First-principles data

Compound	Symmetry	Case	Theory	Remark	Result
AgMg2InSe4	Cm	Mg vacancy, site 2a at 0.23 0 0.58	r2SCAN+rVV10 with HSE06 band edges	-	unpaired electron count at charge 0 0.00; unpaired electron count at charge -1 1; unpaired electron count at charge -2 0.00
Sr3CaO4	Cmmm	Li on Ca's site	r2SCAN with HSE06 band edges	-	unpaired electron count at charge +2 1; unpaired electron count at charge +1 0.00; unpaired electron count at charge 0 1; unpaired electron count at charge -1 0.00
zircon-type VLaO<sub>4</sub>	-	vanadium-on-lanthanum antisite defect	r2SCAN with HSE06 band edges	-	unpaired electron count at charge +2 0.00; unpaired electron count at charge +1 1; unpaired electron count at charge 0 2; unpaired electron count at charge -1 3
ScBiSr<sub>2</sub>O<sub>6</sub>	P2<sub>1</sub>/c, no. 14	scandium-site magnesium	r2SCAN with HSE06 band edges	further charges may be stable	unpaired electron count at charge +2 1; unpaired electron count at charge 0 1; unpaired electron count at charge -1 0.00
Ba5Si2N6	P212121	C on N's site, site 4a at 0.06 0.82 0.39	r2SCAN with HSE06 band edges	-	unpaired electron count at charge +3 0.00; unpaired electron count at charge +2 1; unpaired electron count at charge +1 0.00; unpaired electron count at charge 0 1; unpaired electron count at charge -1 0.00
ZnSO4	Pnma	interstitial Cu	r2SCAN with HSE06 band edges	further charges may be stable; By its imaginary polar vibration the perfect crystal would distort at 0 K, and these numbers are for the undistorted form	unpaired electron count at charge +3 0.00; unpaired electron count at charge +2 1; unpaired electron count at charge +1 0.00
Zn2As2O7	C2/c	interstitial O	r2SCAN with HSE06 band edges	further charges may be stable	unpaired electron count at charge +2 2; unpaired electron count at charge +1 1; unpaired electron count at charge -1 1; unpaired electron count at charge -2 0.00
MoO3-II	P21/m	Nb on Mo's site	r2SCAN+rVV10 with HSE06 band edges	-	unpaired electron count at charge +2 1; unpaired electron count at charge +1 0.00; unpaired electron count at charge -1 0.00
rock-salt SrSe	Fm-3m, no. 225	selenium-site nitrogen	r2SCAN+rVV10 with HSE06 band edges	-	unpaired electron count at charge +2 1; unpaired electron count at charge +1 2; unpaired electron count at charge 0 1; unpaired electron count at charge -1 0.00
Mg<sub>3</sub>TeO<sub>6</sub>	R3, no. 146	oxygen-site nitrogen, Wyckoff position 9b at (0.04, 0.7, 0.77)	r2SCAN with HSE06 band edges	-	unpaired electron count at charge +1 2; unpaired electron count at charge 0 1; unpaired electron count at charge -1 0.00
SrZrO3	Pnma	Cr on Zr's site	r2SCAN with HSE06 band edges	-	unpaired electron count at charge +2 0.00; unpaired electron count at charge +1 1; unpaired electron count at charge 0 2; unpaired electron count at charge -1 3
CuLaOSe	P4/nmm, no. 129	selenium-site nitrogen	r2SCAN with HSE06 band edges	-	unpaired electron count at charge 0 1; unpaired electron count at charge -1 0.00
trirutile Ta<sub>2</sub>ZnO<sub>6</sub>	-	zinc-site cobalt	r2SCAN with HSE06 band edges	further charges may be stable	unpaired electron count at charge +3 2; unpaired electron count at charge +2 1; unpaired electron count at charge +1 4; unpaired electron count at charge 0 3; unpaired electron count at charge -1 2
Hf<sub>2</sub>Ba<sub>3</sub>O<sub>7</sub>	I4/mmm, no. 139	barium interstitial	r2SCAN with HSE06 band edges	-	unpaired electron count at charge +2 0.00; unpaired electron count at charge +1 1; unpaired electron count at charge 0 0.00
ordered Cd<sub>0.5</sub>Zn<sub>0.5</sub>S	Pmc2<sub>1</sub>, no. 26	sulfur-site nitrogen, Wyckoff position 2b at (0.5, 0.35, 0.85)	r2SCAN with HSE06 band edges	-	unpaired electron count at charge +2 1; unpaired electron count at charge +1 0.00; unpaired electron count at charge 0 1; unpaired electron count at charge -1 0.00
K3Zn2F7	I4/mmm	S on F's site, site 4e at 0 0 0.31	r2SCAN with HSE06 band edges	further charges may be stable	unpaired electron count at charge +1 0.00; unpaired electron count at charge 0 1; unpaired electron count at charge -1 0.00